Computed values

PET-OMAD-S (machine-learned potential) run on BeNa2GeAs2 (P3m1, no. 156) finished: lowest optical phonon at the zone centre (negative if imaginary) = 37.13 cm⁻¹
HSE06+D3(BJ) run on C20H14N2S6 (P21/c, no. 14), under 3 GPa finished: lowest optical phonon at the zone centre (negative if imaginary) = 43.85 cm⁻¹
DFT (PBEsol) run on GaPtCr (P3m1, no. 156) (remark: doubtful) finished: lowest optical phonon at the zone centre (negative if imaginary) = 81.35 cm⁻¹
PET-OMat-S (machine-learned potential) run on PdCa8 (Fm-3m, no. 225) finished: lowest optical phonon at the zone centre (negative if imaginary) = 63.39 cm⁻¹
DFT (PBEsol) run on In2CuSnNi2 (P-6m2, no. 187) finished: lowest optical phonon at the zone centre (negative if imaginary) = -85.31 cm⁻¹
DFT (PBEsol) run on CdMnSrP (P4/nmm, no. 129) finished: lowest optical phonon at the zone centre (negative if imaginary) = -32.06 cm⁻¹
SevenNet-0 (machine-learned potential) run on Fe6CoPt2Rh (P4mm) finished: lowest optical phonon at the zone centre (negative if imaginary) = 29.89 cm⁻¹
SevenNet-0 (machine-learned potential) run on CuIn5S4Se4 (P-42m) finished: lowest optical phonon at the zone centre (negative if imaginary) = 40.35 cm⁻¹
DFT (PBEsol) run on ordered Zr0.5Ti0.5Co (Fm-3m, no. 225) finished: lowest optical phonon at the zone centre (negative if imaginary) = 132.0 cm⁻¹
DFT (PBEsol) run on BiHgP (R3m, no. 160) finished: lowest optical phonon at the zone centre (negative if imaginary) = 36.74 cm⁻¹
PET-OMat-S (machine-learned potential) run on Zn2HgSeTe2 (P3m1, no. 156) finished: lowest optical phonon at the zone centre (negative if imaginary) = 25.04 cm⁻¹
MACE-MPA-0 (machine-learned potential) run on Cu4Co4TaTi3 (Pmm2, no. 25) finished: lowest optical phonon at the zone centre (negative if imaginary) = 67.29 cm⁻¹
DFT (PBEsol) run on Bi2GaMgPd8Mn4 (C2/m, no. 12) finished: lowest optical phonon at the zone centre (negative if imaginary) = 41.99 cm⁻¹
PET-OMAD-S (machine-learned potential) run on CsSbSeTe (R3m, no. 160) finished: lowest optical phonon at the zone centre (negative if imaginary) = 44.33 cm⁻¹
DFT (PBEsol) run on Ag3Pt (I4/mmm, no. 139) finished: lowest optical phonon at the zone centre (negative if imaginary) = 116.4 cm⁻¹
DFT (PBEsol) run on ZrSc5Ru8In2 (P2/m) finished: lowest optical phonon at the zone centre (negative if imaginary) = 91.88 cm⁻¹